polar orthorhombic HfO2(111) thin film (space group Pca2_1) with nitrogen-terminated VN(111) top and bottom electrodes shorted together, 6 cation planes thick, rock-salt VN strained to fit the film, abrupt single-domain model, polarization counted from cubic fluorite, at the interface that the polarization points toward / r2SCAN+rVV10 (remark: not checked against measurements; the electrode is strained by up to 7.3%; an electrode reconstructed) / 2D density of Hf(film)···V(electrode) close contacts 11.1 per nm² / shortest Hf(film)–V(electrode) distance 2.96 Å / interatomic distance averaged over Hf(film)···V(electrode) contacts 3.38 Å